First-principles data

AMSET without the carriers' screening of phonons (r2SCAN's bands fitted to HSE06's, with spin-orbit coupling) gives trigonal Cu2InGaO4 (copper indium gallium oxide) [P-3m1] a share of polar phonons in the pure crystal's scattering of holes at 600 K of 93 %, a ratio of the best axis's peak power factor with holes at 600 K by AMSET to the worst axis's at that doping of 8.3, a peak power factor with holes at 600 K by AMSET along the best axis of 19.9 μW/(cm K²), a conductivity with 10¹⁹ holes per cm³ at 600 K by AMSET of 3 S/cm and a mobility with 10¹⁹ holes per cm³ at 600 K by AMSET of 2 cm²/(V s).